Simulation summary

rhombohedral LaNi<sub>2</sub>Ga (space group R-3m) by DFT (r2SCAN) -> density 7.436 g/cm³, mean distance to the nearest neighbour 2.538 Å, lattice constant a 4.170 Å, lattice constant c 14.51 Å, mean distance from the Ga site to its 6 nearest neighbours 2.442 Å